{"compound": "BBr3···(CH3)3CNH2 precursor complex on the gas-phase protolysis pathway to BBr2NHC(CH3)3 + HBr", "system": "singlet", "method": "ωB97M-V//ωB97X-D3(BJ)", "remark": "not checked against measurements", "enthalpy minus the summed enthalpies of the isolated reactants, all at 298 K [kJ/mol]": -122.9}
{"compound": "gas-phase MoHCl4···BH3 adduct formed prior to ligand exchange to MoH2Cl3 and BH2Cl", "system": "doublet", "method": "PBE0-D3(BJ)//ωB97X-D3(BJ) (ωB97X-V for some structures)", "remark": "not checked against measurements", "enthalpy minus the summed enthalpies of the isolated reactants, all at 298 K [kJ/mol]": -88.7}
{"compound": "the product complex of the gas-phase ligand exchange Ru(CH2CHCH2)2(cod) + BH3 → RuH(CH2CHCH2)(cod) + BH2CH2CHCH2", "system": "singlet; cod: 1,5-cyclooctadiene", "method": "PW6B95-D3(BJ)//ωB97X-D3(BJ)", "remark": "not checked against measurements", "enthalpy minus the summed enthalpies of the isolated reactants, all at 298 K [kJ/mol]": -99.2}
{"compound": "the reactant complex of the gas-phase ligand exchange SiCl2(CH3)2 + Al(CH3)3 → SiCl(CH3)3 + Al(CH3)2Cl", "system": "singlet", "method": "r²SCAN-D4//ωB97X-D3(BJ)", "remark": "not checked against measurements", "enthalpy minus the summed enthalpies of the isolated reactants, all at 298 K [kJ/mol]": -29.9}
{"compound": "reactant complex of the gas-phase ligand exchange MoH2Cp2 + Al(N(CH3)2)3 → MoH(N(CH3)2)Cp2 + AlH(N(CH3)2)2", "system": "singlet", "method": "PW6B95-D3(BJ)//ωB97X-D3(BJ)", "remark": "not checked against measurements", "enthalpy minus the summed enthalpies of the isolated reactants, all at 298 K [kJ/mol]": -65.2}
{"compound": "gas-phase SnH2Cl2···BH3 adduct formed prior to ligand exchange to SnH3Cl and BH2Cl", "system": "singlet", "method": "ωB97M-V//ωB97X-D3(BJ)", "remark": "not checked against measurements", "enthalpy minus the summed enthalpies of the isolated reactants, all at 298 K [kJ/mol]": -48.1}
{"compound": "W(NH2)2Cl4···NH3 precursor complex on the gas-phase protolysis pathway to W(NH2)3Cl3 + HCl", "system": "singlet", "method": "PW6B95-D3(BJ)//ωB97X-D3(BJ)", "remark": "not checked against measurements", "enthalpy minus the summed enthalpies of the isolated reactants, all at 298 K [kJ/mol]": -56.0}
{"compound": "gas-phase NiCl2···GeH4 adduct formed prior to ligand exchange to NiHCl and GeH3Cl", "system": "triplet", "method": "ωB97M-V//ωB97X-D3(BJ)", "remark": "not checked against measurements", "enthalpy minus the summed enthalpies of the isolated reactants, all at 298 K [kJ/mol]": -26.3}
{"compound": "reactant complex of the gas-phase protolysis Al(CH3CH(CH3)O)(CH3)2 + N2H4 → Al(CH3CH(CH3)O)(NH2NH)(CH3) + CH4", "system": "singlet", "method": "r²SCAN-D4//ωB97X-D3(BJ)", "remark": "not checked against measurements", "enthalpy minus the summed enthalpies of the isolated reactants, all at 298 K [kJ/mol]": -112.5}
{"compound": "the product complex of the gas-phase ligand exchange Rh(hfac)(CO)2 + SiH3N(CH3)2 → Rh(N(CH3)2)(CO)2 + SiH3OC(CF3)(CHC(CF3)(O))", "system": "singlet; hfac: hexafluoroacetylacetonate", "method": "PW6B95-D3(BJ)//ωB97X-D3(BJ)", "remark": "not checked against measurements", "enthalpy minus the summed enthalpies of the isolated reactants, all at 298 K [kJ/mol]": -26.0}
{"compound": "the product complex of the gas-phase reaction CoCp(CO)2 + SiH(OSiH3)3 → CoH(CO)2 + Si(OSiH3)3(cyclo[CHCHCHCHCH])", "system": "singlet; second reactant: a molecular model of a hydride; surface modeled: silica", "method": "r²SCAN-D4//ωB97X-D3(BJ)", "remark": "not checked against measurements", "enthalpy minus the summed enthalpies of the isolated reactants, all at 298 K [kJ/mol]": 58.5}
{"compound": "complex between the products RuF4I and HF of the gas-phase RuF5 + HI protolysis", "system": "quartet", "method": "PBE0-D3(BJ)//ωB97X-D3(BJ)", "remark": "not checked against measurements", "enthalpy minus the summed enthalpies of the isolated reactants, all at 298 K [kJ/mol]": -139.4}
{"compound": "reactant complex of the gas-phase oxidative addition Ir(acac)(cod) + N2H4 → Ir(acac)(NH2)2(cod)", "system": "singlet; acac: acetylacetonate, cod: 1,5-cyclooctadiene", "method": "ωB97M-V//ωB97X-D3(BJ)", "remark": "not checked against measurements", "enthalpy minus the summed enthalpies of the isolated reactants, all at 298 K [kJ/mol]": -20.8}
{"compound": "reactant complex (RC) for the abstraction Si(OCH3)4(g) + Cl(g) → Si(OCH2)(OCH3)3(g) + HCl(g)", "system": "doublet", "method": "PBE0-D3(BJ)//ωB97X-D3(BJ)", "remark": "not checked against measurements", "enthalpy minus the summed enthalpies of the isolated reactants, all at 298 K [kJ/mol]": -31.8}
{"compound": "the reactant complex of the gas-phase ligand exchange RuF5 + SiH(CH3)3 → RuHF4 + SiF(CH3)3", "system": "quartet", "method": "ωB97M-V//ωB97X-D3(BJ)", "remark": "not checked against measurements", "enthalpy minus the summed enthalpies of the isolated reactants, all at 298 K [kJ/mol]": -121.0}
{"compound": "intermediate in the gas-phase ligand-exchange reaction TiH3Cl + BH3 → TiH4 + BH2Cl", "system": "singlet, with both the old and the new bonds", "method": "PBE0-D3(BJ)//ωB97X-D3(BJ)", "remark": "not checked against measurements", "enthalpy minus the summed enthalpies of the isolated reactants, all at 298 K [kJ/mol]": -99.1}